Simulation summary

compound, symmetry, case, functional, remark, result
gaseous Cu(dmamp)2, -, dmamp: 1-dimethylamino-2-methyl-2-propoxo, PBE0-D3(BJ), -, "Cu-O bond length (central atom to ligand) 1.861 Å; Cu-N bond length (central atom to ligand) 2.065 Å; q(Cu) of the central atom, IAO 1.17 e; q(Cu) of the central atom from Bader analysis 1.10 e"
a-Ta₂O₅ (4.7 OH/nm²), -, "reaction O-H* + Ru(tmm)(CO)3 → O-Ru(CO)3(tmm·H)* (Ru(tmm)(CO)3 = tricarbonyl(trimethylenemethane)ruthenium) at a full inhibitor layer of butanethiol (bound by BuSH + OH* → C4H9S* + H2O; 3.1 per nm²), 1.27 nm² cell, gas at 10 Pa", transition-state theory on HSE06-D3(BJ)//r²SCAN+rVV10, "not checked against measurements; one patch of a glass that a learned potential made; the product can fall back, so it assumes a further step that takes 1 s; the slab has a lower form; with estimated vibrations", "log10(r_net / s⁻¹) per site at 150 °C, competing reactions neglected -12.8; log10(r_net / s⁻¹) per site at 250 °C, competing reactions neglected -10.7; log10(r_net / s⁻¹) per site at 350 °C, competing reactions neglected -10.7"
PtAl2, Fm-3m, "C trapped at a vacancy of Al, C next to 4 Al and 1 Pt, host Pt displaced off the lattice sites, including the vacancy's formation, C taken from diamond, removed Al referred to the pure element", r²SCAN+rVV10 on rescaled r²SCAN geometries, not checked against measurements, E_sol (no ZPE) 4.09 eV
"c-ZrO₂ (111) slab in vacuum (Fm-3m, 5 cation layers)", -, "bare, held to its symmetry", r²SCAN+rVV10, not checked against measurements; keeps its phase only while its symmetry is held; the k-mesh can miss a band edge, "average ionization potential of the two surfaces 7.21 eV; depth of the conduction band minimum below the vacuum level, averaged over both faces 3.17 eV; calculated band-gap energy (counting any surface states) 4.04 eV"
single Si adatom on clean AlN(10-10), -, -, rev-vdW-DF2, the same calculation in r2SCAN+rVV10 missed its lab check on barriers, hopping diffusion barrier E_hop along the lowest-barrier direction 0.077 eV; adatom migration barrier for hopping in the second most favorable direction 1.941 eV
amorphous SiO2 with 4.1 OH per nm², -, "reaction [C5H13O2Si]* + Ru(tmm)(CO)3 → [C5H13O2Si]Ru(tmm)(CO)2* + CO (Ru(tmm)(CO)3 = tricarbonyl(trimethylenemethane)ruthenium) at a full inhibitor layer of trimethoxy(propyl)silane (bound by Si(nPr)(OMe)3 + H* → SiC5H13O2* + CH4O; 2.8 per nm²), 1.45 nm² cell", HSE06-D3(BJ)//r²SCAN+rVV10, not checked against measurements; one patch of a glass that a learned potential made; the slab has a lower form, reaction energy from the separated reactants to the adsorbed products 1.18 eV
a single Mo adatom on Mo(110) with Au in a quarter of its top layer, -, -, transition-state theory on PBEsol with r²SCAN+rVV10's prefactor, "not checked against measurements; the adatom is metastable, as it's lower once it enters or rearranges the surface; the added element's arrangement is assumed; the prefactor is assumed, and may be tenfold off", exchange rate per path with a surface atom at 25 °C 0.00026 s⁻¹; exchange rate per path with a surface atom at 100 °C 0.43 s⁻¹; exchange rate per path with a surface atom at 250 °C 2000 s⁻¹; exchange rate per path with a surface atom at 400 °C 210000 s⁻¹
c-silicon, -, "substitutional Pt, charge +1, spin 1/2, about C3v symmetry", DD-PBE0 on HSE06 geometries, -, combined contribution of all platinum atoms to the net spin magnetisation 0.19 electrons; combined contribution of all silicon atoms to the net spin magnetisation 0.81 electrons
amorphous Mo₆₅P₃₅ (a-Mo₆₅P₃₅), -, melt-quenched, DFT-PBEsol, a learned potential made the glass, minimum P–P nearest-neighbour separation 2.22 Å; smallest distance between phosphorus and molybdenum atoms 2.26 Å; minimum Mo–Mo nearest-neighbour separation 2.46 Å
amorphous InGaZnO4, -, "Ga atom (bonded to 6 O; to 5 O without the defect; 3.49 Å from the defect) at an O vacancy holding one H (charge -1; as H on metal; the missing O was bonded to 3 In and 1 Zn; nearest metals Zn at 1.5 Å, Zn at 1.7 Å, Zn at 1.8 Å, Zn at 2.4 Å and Zn at 3.2 Å)", HSE06 on r²SCAN geometries, "such values missed their lab check; a learned potential made the glass; metals trap two of the electrons, and in HSE06 such forms are almost never as stable as charge +1; includes a lasting rearrangement of the glass", ⁷¹Ga C_Q 15.0 MHz
gas-phase protonolysis TS for Zn(C₂H₅)₂ + CH₃CH(CH₃)OH → Zn(CH₃CH(CH₃)O)(C₂H₅) + C₂H₆, -, singlet path, ωB97X-D3(BJ), -, r(Zn–C) for the bond being broken 2.20 Å; MBO of the breaking Zn–C bond 0.52; r(H–O) for the bond being broken 1.22 Å; MBO of the breaking H–O bond 0.41; forming Zn–O bond length 2.01 Å; MBO(Zn···O) for the bond being formed 0.41
reaction of adsorbed Cu(CH₃) with adsorbed H to give adsorbed Cu and adsorbed CH₄ on the (111) surface of copper, -, -, harmonic transition-state theory on rev-vdW-DF2, "this method missed its lab check on barriers; the saddle is only one stage's, and another may be higher; DFT didn't follow the whole path", "log10 of the site-normalized forward rate constant in s⁻¹ at unit coverages, 200 °C 5.4; log10 of the site-normalized forward rate constant in s⁻¹ at unit coverages, 300 °C 6.7; log10 of the site-normalized forward rate constant in s⁻¹ at unit coverages, 400 °C 7.7; log10 of the reverse rate constant in s⁻¹ at 300 °C, per site at unit coverages 1.2"
amorphous In-Ga-Zn oxide (In:Ga:Zn = 5:1:3), -, "In atom (bonded to 4 O; to 5 O without the defect; 2.49 Å from the defect) at an O vacancy (charge +2; the missing O was bonded to 4 In; nearest metals In at 2.1 Å, In at 2.4 Å, In at 2.5 Å, In at 2.6 Å and Zn at 3.7 Å)", DFT-r2SCAN, "not checked against measurements; a learned potential made the glass; without the cell's charged background, about 0.2 eV higher per unit of positive charge; with the core hole its sign may differ", initial-state In 1s core-level binding energy shift relative to the In average in the defect-free film 0.65 eV; initial-state ΔBE(In 1s) vs. the same atom without the defect 0.49 eV
F₂ precursor or reactant on an unpassivated α-Al₂O₃(0001) surface, -, "coverage 0.73 per nm², reacted: split into 2 × F (on Al), 1 F-F bond opened", HSE06-D3//r²SCAN+rVV10, "not checked against measurements; the gap nearly closes, so it's sensitive to the cell and method", "reactive chemisorption energy, gas-phase reference (negative = exothermic) -4.16 eV"
LiPtGa2, Fm-3m, -, r²SCAN + SOC, not checked against measurements, "ρ₀ × λ, isotropic constant electron mean free path 11.8 ×10⁻¹⁶ Ω m²"
one molybdenum atom on an unsupported 1H-WSe₂ monolayer with two neighbouring columns of selenium removed, -, -, rev-vdW-DF2 on r²SCAN+rVV10 geometries, the same calculation in r2SCAN+rVV10 missed its lab check, "E_bind at the most favourable binding site, free-atom reference, positive when bound 5.31 eV; energy of the transition state for crossing the sheet, with the free atom as zero -4.14 eV; relative energy of the deepest site (zero: adatom on pristine sheet) -4.48 eV; relative energy of the pass-through transition state (zero: adatom on pristine sheet) -3.31 eV"
bare Ru(0001) slab, -, "reaction Al(iBu)3 → C12H26Al* + H* (by C-H scission; Al(iBu)3 = triisobutylaluminium), 1.57 nm² cell, gas at 10 Pa", transition-state theory on rev-vdW-DF2//r²SCAN+rVV10, this method missed its lab check on sticking probabilities; a lower path may exist; with estimated vibrations, "log10(r_net / s⁻¹) per site at 150 °C, competing reactions neglected 4.3; log10(r_net / s⁻¹) per site at 250 °C, competing reactions neglected 4.2; log10(r_net / s⁻¹) per site at 350 °C, competing reactions neglected 4.2; log10(r_net / s⁻¹) per site at 450 °C, competing reactions neglected 4.1"
(110)-stacked superlattice of perovskite-structured SrTiO₃ and BaTiO₃, -, "1 and 3 cation planes in turn, stress-free, space group Pm, pseudocubic axes a ≤ b", PBEsol on r²SCAN+rVV10 geometries, not checked against measurements, average Born effective charge of Ba along the a axis 2.78 e; site-averaged b-axis Born effective charge of barium 2.78 e; average Born effective charge of Ba along the c axis 2.78 e; average Born effective charge of Sr along the a axis 2.62 e; site-averaged b-axis Born effective charge of strontium 2.62 e; average Born effective charge of Sr along the c axis 2.57 e
the gas-phase ion-pair formation e⁻ + InMe(Me-amd) → In(Me-amd)⁺ + CH3⁻ + e⁻, -, "Me-amd: N,N'-dimethylacetamidinato", ωB97M-V//ωB97X-D3(BJ), not checked against measurements, 0 K thermochemical limit for the reaction 7.89 eV
dissociation of adsorbed Al(C₂H₅)₂I into Al(C₂H₅)₂* and I* on Al-terminated Al₃Ti(110), -, -, optB88-vdW//rev-vdW-DF2, the same calculation in rev-vdW-DF2 missed its lab check, Ea from the adsorbed reactant 0.06 eV; TS energy vs. gas-phase reactant -1.34 eV
the reaction BO* → B* + O* on Si-terminated NbSi2(10-12), -, -, harmonic transition-state theory on r²SCAN+rVV10//rev-vdW-DF2, the same calculation in rev-vdW-DF2 missed its lab check on barriers, log10 of the rate constant of the forward reaction in s⁻¹ at 200 °C 5.2; log10 of the rate constant of the forward reaction in s⁻¹ at 300 °C 6.5; log10 of the rate constant of the forward reaction in s⁻¹ at 400 °C 7.4
reaction Al(CH3)3* → Al(CH3)2* + CH3* on Al/Ni-terminated NiAl(110) precovered with 2.4 acac per nm², -, "1.64 nm² cell, acac: acetylacetonate", harmonic transition-state theory on optB88-vdW//rev-vdW-DF2, "the same calculation in rev-vdW-DF2 missed its lab check on clean surfaces' barriers; may be too fast, as any rise to the separated fragments isn't counted", "log10 of the rate constant of the forward reaction in s⁻¹ at 200 °C 9.9; log10 of the rate constant of the forward reaction in s⁻¹ at 300 °C 10.5; log10 of the rate constant of the forward reaction in s⁻¹ at 400 °C 10.9; log10 of the reactive sticking probability at 300 °C, assuming no blocking by the layer -3.2"
fcc Ir, Fm-3m, Cr on Ir's site, RPBE, the same calculation in PBEsol missed its lab check, "relaxation volume ΔV_rel -2.2 Å^3; dE_f/dε for biaxial strain in the (111) plane, tension positive 67 meV/%; slope of defect formation energy vs. axial tensile strain, uniaxial stress in the [100] direction 20 meV/%"
ordered Sc₀.₁₂₅Al₀.₈₇₅N, #8, "P interstitial defect, an ordered alloy", DFT-r2SCAN, the spin is unsure; a lower state may be missing, N_unpaired (q = +3) 0.0; N_unpaired (q = +1) 0.0; N_unpaired (q = 0) 1; N_unpaired (q = -1) 0.0
"transfer of one H atom from adsorbed cyclo[CH(CH₂CH₃)CH₂CH₂CH₂CH₂] to the surface, giving cyclo[C(CH₂CH₃)CH₂CH₂CH₂CH₂]*, on the silicon-terminated (111) facet of CoSi₂", -, -, harmonic transition-state theory on RPBE//rev-vdW-DF2, -, "log10 of the reverse rate constant in s⁻¹ at 300 °C, per site at unit coverages 4.8; log10 of the reaction probability per incident gas molecule at 300 °C -19.7"
Mn substituting for Sc at the Σ5 (210)[001] symmetric tilt grain boundary in L12 Al3Sc, -, "substituting on the most compressed Sc site, one solute atom per 1.12 nm²", DFT-r2SCAN, not checked against measurements, segregation energy relative to a substitutional site in bulk Al₃Sc (negative = favorable segregation) -0.33 eV
gas-phase reaction Al(CH3CH(CH2)CH3)2Br → Al(CH3CH(CH2)CH3)(CH3)Br + CH3CHCH2, -, -, CCSD(T)//PBE0-D3(BJ), the same calculation in ωB97M-V missed its lab check on main-group barriers, single-step activation enthalpy at 298 K 152.8 kJ/mol
gas-phase dissociation NiCp → Ni + Cp, -, -, CCSD(T)//ωB97X-D3(BJ), not checked against measurements, bond dissociation energy D_0 3.27 eV
amorphous InGaZnO_x (In/Ga/Zn molar ratio 10/1/1), -, "O atom (bonded to 4 In; to 3 In without the defect; 3.42 Å from the defect) at an O vacancy holding one H (charge -1; as H on metal; the missing O was bonded to 2 In and 1 Ga; nearest metals Ga at 2.0 Å, In at 2.7 Å, In at 3.0 Å, In at 3.1 Å and In at 3.4 Å)", DFT-r2SCAN, "not checked against measurements; a learned potential made the glass; it may ionize in a larger cell; metals trap two of the electrons, and in HSE06 such forms are almost never as stable as charge +1; includes a lasting rearrangement of the glass; without the cell's charged background, about 0.2 eV higher per unit of positive charge; with the core hole its sign may differ", initial-state O 1s core-level binding energy shift relative to the O average in the defect-free film 0.63 eV; initial-state ΔBE(O 1s) vs. the same atom without the defect 0.54 eV
hydroxylated bixbyite Y₂O₃(111) surface with 3.1 bridging OH groups per nm², -, "Cl atom (in Cl3Hf; bonded to Hf; accepting an H bond from O) of the adsorbed product of the step O-H* + HfCl4 → O-HfCl3* + HCl, coverage 0.52 per nm²", r²SCAN ΔSCF on r²SCAN+rVV10 geometries, "its lab check passed, but had no case like this; the product may have lower forms", "Cl 2p3/2 core ionization energy (relative to the vacuum level of the surface with no adsorbate, calibrated using one experimental peak) 203.01 eV"
amorphous SiN:H containing 20 at.% hydrogen (modeled as Si₄₄N₆₂H₂₆), -, "one He atom, at one cell's lowest site, centred 2.11 Å from the nearest atom of the undisturbed glass, closest contact He to H 2.13 Å", r²SCAN+rVV10, not checked against measurements; the glass is a bond-switching model, energy of solution from the gas phase (negative if energetically favourable) 0.05 eV; ΔZPE of dissolution 0.03 eV
gas-phase ion-pair formation e⁻ + GeH2MeCl → GeH2Me⁺ + Cl⁻ + e⁻, -, -, CCSD(T)//ωB97X-D3(BJ), not checked against measurements, 0 K thermochemical limit for the reaction 8.04 eV